Simulation summary

[r2SCAN+rVV10] pseudomorphic Ir on bare ZrN(100) (remark: this method missed its lab check on wetting): ΔE per atom for adding monolayer 1 from unstrained bulk metal (< 0 for wetting) = 1.58 eV, change in surface energy on adding the first monolayer, relative to the bulk metal = 2.41 J m-2, −E_ads per atom for the first monolayer, relative to free atoms (positive = bound) = 6.00 eV
[rev-vdW-DF2] pseudomorphic Mo/Mg(0001) (remark: the same calculation in r2SCAN+rVV10 missed its lab check on wetting): ΔE per atom for adding monolayer 1 from unstrained bulk metal (< 0 for wetting) = 2.68 eV, ΔE per atom for adding monolayer 2 from unstrained bulk metal = -0.73 eV, ΔE per atom for adding monolayer 3 from unstrained bulk metal = 1.01 eV, change in surface energy on adding the first monolayer, relative to the bulk metal = 4.87 J m-2, −E_ads per atom for the first monolayer, relative to free atoms (positive = bound) = 4.08 eV, subsurface burial energy of the first monolayer, per atom (negative if burial is favored) = -1.01 eV
[PBEsol] pseudomorphic Os/Pt(111) (remark: the same calculation in r2SCAN+rVV10 missed its lab check on wetting): ΔE per atom for adding monolayer 1 from unstrained bulk metal (< 0 for wetting) = 0.92 eV, ΔE per atom for adding monolayer 2 from unstrained bulk metal = -0.24 eV, ΔE per atom for adding monolayer 3 from unstrained bulk metal = -0.01 eV, change in surface energy on adding the first monolayer, relative to the bulk metal = 2.22 J m-2, −E_ads per atom for the first monolayer, relative to free atoms (positive = bound) = 8.54 eV, subsurface burial energy of the first monolayer, per atom (negative if burial is favored) = -0.68 eV
[PBEsol] pseudomorphic Ru/Hf(0001) (remark: the same calculation in r2SCAN+rVV10 missed its lab check on wetting): ΔE per atom for adding monolayer 1 from unstrained bulk metal (< 0 for wetting) = 0.16 eV, ΔE per atom for adding monolayer 2 from unstrained bulk metal = 1.69 eV, ΔE per atom for adding monolayer 3 from unstrained bulk metal = 0.72 eV, change in surface energy on adding the first monolayer, relative to the bulk metal = 0.30 J m-2, −E_ads per atom for the first monolayer, relative to free atoms (positive = bound) = 7.60 eV, subsurface burial energy of the first monolayer, per atom (negative if burial is favored) = -0.44 eV
[rev-vdW-DF2] pseudomorphic Pt on Ir(110) (remark: the same calculation in r2SCAN+rVV10 missed its lab check on wetting): ΔE per atom for adding monolayer 1 from unstrained bulk metal (< 0 for wetting) = -0.53 eV, ΔE per atom for adding monolayer 2 from unstrained bulk metal = -0.10 eV, ΔE per atom for adding monolayer 3 from unstrained bulk metal = 0.09 eV, change in surface energy on adding the first monolayer, relative to the bulk metal = -0.81 J m-2, subsurface burial energy of the first monolayer, per atom (negative if burial is favored) = 0.75 eV
[PBEsol] pseudomorphic gold on a bare TiN (111) surface terminated by titanium (remark: the same calculation in r2SCAN+rVV10 missed its lab check on wetting; the slab's magnetism may be an artefact): ΔE per atom for adding monolayer 1 from unstrained bulk metal (< 0 for wetting) = -1.00 eV, ΔE per atom for adding monolayer 2 from unstrained bulk metal = -0.06 eV, ΔE per atom for adding monolayer 3 from unstrained bulk metal = 0.11 eV, change in surface energy on adding the first monolayer, relative to the bulk metal = -2.06 J m-2, −E_ads per atom for the first monolayer, relative to free atoms (positive = bound) = 4.73 eV
[RPBE] pseudomorphic Nb on bare TiN(100) (remark: the same calculation in r2SCAN+rVV10 missed its lab check on wetting): ΔE per atom for adding monolayer 1 from unstrained bulk metal (< 0 for wetting) = 0.80 eV, ΔE per atom for adding monolayer 2 from unstrained bulk metal = 0.14 eV, ΔE per atom for adding monolayer 3 from unstrained bulk metal = 0.22 eV, change in surface energy on adding the first monolayer, relative to the bulk metal = 1.44 J m-2, −E_ads per atom for the first monolayer, relative to free atoms (positive = bound) = 5.59 eV
[rev-vdW-DF2] pseudomorphic Rh/W(110) (remark: the same calculation in r2SCAN+rVV10 missed its lab check on wetting): ΔE per atom for adding monolayer 1 from unstrained bulk metal (< 0 for wetting) = -0.78 eV, ΔE per atom for adding monolayer 2 from unstrained bulk metal = 0.52 eV, ΔE per atom for adding monolayer 3 from unstrained bulk metal = 0.17 eV, change in surface energy on adding the first monolayer, relative to the bulk metal = -1.76 J m-2, −E_ads per atom for the first monolayer, relative to free atoms (positive = bound) = 6.89 eV, subsurface burial energy of the first monolayer, per atom (negative if burial is favored) = 0.87 eV
[rev-vdW-DF2] pseudomorphic Pb/ZrN(100) with a clean substrate surface (remark: the same calculation in r2SCAN+rVV10 missed its lab check on wetting): ΔE per atom for adding monolayer 1 from unstrained bulk metal (< 0 for wetting) = 0.04 eV, change in surface energy on adding the first monolayer, relative to the bulk metal = 0.06 J m-2
[PBEsol] Co grown pseudomorphically on the clean (100) surface of cubic TaN (remark: the same calculation in r2SCAN+rVV10 missed its lab check on wetting; depends on the slab's thickness, as the crystal is unstable; a layer relaxed to another structure in this method; a soft, vacancy-free slab, unlike the real crystal; the slab's layers can slide, which moves energies by 0.2 eV): ΔE per atom for adding monolayer 1 from unstrained bulk metal (< 0 for wetting) = 1.00 eV, ΔE per atom for adding monolayer 2 from unstrained bulk metal = 0.00 eV, change in surface energy on adding the first monolayer, relative to the bulk metal = 1.66 J m-2, −E_ads per atom for the first monolayer, relative to free atoms (positive = bound) = 4.82 eV
[PBEsol] pseudomorphic Ni/Al(100) (remark: the same calculation in r2SCAN+rVV10 missed its lab check on wetting): ΔE per atom for adding monolayer 1 from unstrained bulk metal (< 0 for wetting) = -0.14 eV, ΔE per atom for adding monolayer 2 from unstrained bulk metal = 0.44 eV, ΔE per atom for adding monolayer 3 from unstrained bulk metal = 0.02 eV, change in surface energy on adding the first monolayer, relative to the bulk metal = -0.28 J m-2, −E_ads per atom for the first monolayer, relative to free atoms (positive = bound) = 5.60 eV, subsurface burial energy of the first monolayer, per atom (negative if burial is favored) = -0.97 eV
[RPBE] pseudomorphic Nb/Fe(100) (remark: the same calculation in r2SCAN+rVV10 missed its lab check on wetting): ΔE per atom for adding monolayer 1 from unstrained bulk metal (< 0 for wetting) = 0.04 eV, ΔE per atom for adding monolayer 2 from unstrained bulk metal = 0.17 eV, ΔE per atom for adding monolayer 3 from unstrained bulk metal = 0.18 eV, change in surface energy on adding the first monolayer, relative to the bulk metal = 0.08 J m-2, −E_ads per atom for the first monolayer, relative to free atoms (positive = bound) = 6.34 eV, subsurface burial energy of the first monolayer, per atom (negative if burial is favored) = 0.17 eV
[r2SCAN+rVV10] pseudomorphic Re/Mg(0001) (remark: this method missed its lab check on wetting): ΔE per atom for adding monolayer 1 from unstrained bulk metal (< 0 for wetting) = 3.35 eV, ΔE per atom for adding monolayer 2 from unstrained bulk metal = -0.37 eV, ΔE per atom for adding monolayer 3 from unstrained bulk metal = 1.01 eV, change in surface energy on adding the first monolayer, relative to the bulk metal = 6.14 J m-2, −E_ads per atom for the first monolayer, relative to free atoms (positive = bound) = 4.61 eV, subsurface burial energy of the first monolayer, per atom (negative if burial is favored) = -1.37 eV
[RPBE] pseudomorphic Mo/Ta(100) (remark: the same calculation in r2SCAN+rVV10 missed its lab check on wetting): ΔE per atom for adding monolayer 1 from unstrained bulk metal (< 0 for wetting) = 0.15 eV, ΔE per atom for adding monolayer 2 from unstrained bulk metal = 0.10 eV, ΔE per atom for adding monolayer 3 from unstrained bulk metal = 0.20 eV, change in surface energy on adding the first monolayer, relative to the bulk metal = 0.22 J m-2, −E_ads per atom for the first monolayer, relative to free atoms (positive = bound) = 5.50 eV, subsurface burial energy of the first monolayer, per atom (negative if burial is favored) = -0.42 eV
[RPBE] pseudomorphic Nb/W(110) (remark: the same calculation in r2SCAN+rVV10 missed its lab check on wetting): ΔE per atom for adding monolayer 1 from unstrained bulk metal (< 0 for wetting) = -0.54 eV, ΔE per atom for adding monolayer 2 from unstrained bulk metal = -0.07 eV, ΔE per atom for adding monolayer 3 from unstrained bulk metal = 0.04 eV, change in surface energy on adding the first monolayer, relative to the bulk metal = -1.20 J m-2, −E_ads per atom for the first monolayer, relative to free atoms (positive = bound) = 6.93 eV, subsurface burial energy of the first monolayer, per atom (negative if burial is favored) = 0.35 eV
[RPBE] pseudomorphic Zn/Ru(0001) (remark: the same calculation in r2SCAN+rVV10 missed its lab check on wetting): ΔE per atom for adding monolayer 1 from unstrained bulk metal (< 0 for wetting) = -0.72 eV, ΔE per atom for adding monolayer 2 from unstrained bulk metal = -0.12 eV, ΔE per atom for adding monolayer 3 from unstrained bulk metal = -0.05 eV, change in surface energy on adding the first monolayer, relative to the bulk metal = -1.77 J m-2, −E_ads per atom for the first monolayer, relative to free atoms (positive = bound) = 1.46 eV, subsurface burial energy of the first monolayer, per atom (negative if burial is favored) = 0.90 eV
[PBEsol] pseudomorphic Nb on Au(111) (remark: the same calculation in r2SCAN+rVV10 missed its lab check on wetting): ΔE per atom for adding monolayer 1 from unstrained bulk metal (< 0 for wetting) = 0.78 eV, ΔE per atom for adding monolayer 2 from unstrained bulk metal = -0.07 eV, ΔE per atom for adding monolayer 3 from unstrained bulk metal = 0.13 eV, change in surface energy on adding the first monolayer, relative to the bulk metal = 1.74 J m-2, subsurface burial energy of the first monolayer, per atom (negative if burial is favored) = -0.90 eV
[rev-vdW-DF2] pseudomorphic Ru/Co(0001) (remark: the same calculation in r2SCAN+rVV10 missed its lab check on wetting): ΔE per atom for adding monolayer 1 from unstrained bulk metal (< 0 for wetting) = 0.63 eV, ΔE per atom for adding monolayer 2 from unstrained bulk metal = 0.61 eV, ΔE per atom for adding monolayer 3 from unstrained bulk metal = 0.62 eV, change in surface energy on adding the first monolayer, relative to the bulk metal = 1.89 J m-2, −E_ads per atom for the first monolayer, relative to free atoms (positive = bound) = 6.53 eV, subsurface burial energy of the first monolayer, per atom (negative if burial is favored) = 0.11 eV
[rev-vdW-DF2] pseudomorphic Pd on Fe(100) (remark: the same calculation in r2SCAN+rVV10 missed its lab check on wetting): ΔE per atom for adding monolayer 1 from unstrained bulk metal (< 0 for wetting) = -0.65 eV, ΔE per atom for adding monolayer 2 from unstrained bulk metal = 0.04 eV, ΔE per atom for adding monolayer 3 from unstrained bulk metal = 0.03 eV, change in surface energy on adding the first monolayer, relative to the bulk metal = -1.31 J m-2, −E_ads per atom for the first monolayer, relative to free atoms (positive = bound) = 4.67 eV, subsurface burial energy of the first monolayer, per atom (negative if burial is favored) = 0.73 eV
[PBEsol] pseudomorphic Ru/Ir(100) (remark: the same calculation in r2SCAN+rVV10 missed its lab check on wetting): ΔE per atom for adding monolayer 1 from unstrained bulk metal (< 0 for wetting) = 0.18 eV, ΔE per atom for adding monolayer 2 from unstrained bulk metal = 0.03 eV, ΔE per atom for adding monolayer 3 from unstrained bulk metal = 0.14 eV, change in surface energy on adding the first monolayer, relative to the bulk metal = 0.40 J m-2, −E_ads per atom for the first monolayer, relative to free atoms (positive = bound) = 7.59 eV, subsurface burial energy of the first monolayer, per atom (negative if burial is favored) = -0.33 eV
[RPBE] pseudomorphic Ir/Au(100) (remark: the same calculation in r2SCAN+rVV10 missed its lab check on wetting): ΔE per atom for adding monolayer 1 from unstrained bulk metal (< 0 for wetting) = 2.00 eV, ΔE per atom for adding monolayer 2 from unstrained bulk metal = -0.34 eV, ΔE per atom for adding monolayer 3 from unstrained bulk metal = 0.34 eV, change in surface energy on adding the first monolayer, relative to the bulk metal = 3.64 J m-2, −E_ads per atom for the first monolayer, relative to free atoms (positive = bound) = 4.53 eV, subsurface burial energy of the first monolayer, per atom (negative if burial is favored) = -0.77 eV
[r2SCAN+rVV10] pseudomorphic Ru/Au(100) (remark: this method missed its lab check on wetting): ΔE per atom for adding monolayer 1 from unstrained bulk metal (< 0 for wetting) = 1.78 eV, ΔE per atom for adding monolayer 2 from unstrained bulk metal = -0.18 eV, ΔE per atom for adding monolayer 3 from unstrained bulk metal = 0.84 eV, change in surface energy on adding the first monolayer, relative to the bulk metal = 3.40 J m-2, −E_ads per atom for the first monolayer, relative to free atoms (positive = bound) = 4.89 eV, subsurface burial energy of the first monolayer, per atom (negative if burial is favored) = -0.74 eV
[PBEsol] pseudomorphic Co/Rh(110) (remark: the same calculation in r2SCAN+rVV10 missed its lab check on wetting): ΔE per atom for adding monolayer 1 from unstrained bulk metal (< 0 for wetting) = 0.05 eV, ΔE per atom for adding monolayer 2 from unstrained bulk metal = 0.35 eV, change in surface energy on adding the first monolayer, relative to the bulk metal = 0.07 J m-2, −E_ads per atom for the first monolayer, relative to free atoms (positive = bound) = 5.77 eV, subsurface burial energy of the first monolayer, per atom (negative if burial is favored) = 0.18 eV
[PBEsol] epitaxial Nb film lattice-matched in plane to single-layer WSe₂ (remark: the same calculation in r2SCAN+rVV10 missed its lab check on wetting): ΔE per atom for adding monolayer 1 from unstrained bulk metal (< 0 for wetting) = 2.55 eV, ΔE per atom for adding monolayer 2 from unstrained bulk metal = -0.17 eV, ΔE per atom for adding monolayer 3 from unstrained bulk metal = 0.25 eV, change in surface energy on adding the first monolayer, relative to the bulk metal = 4.40 J m-2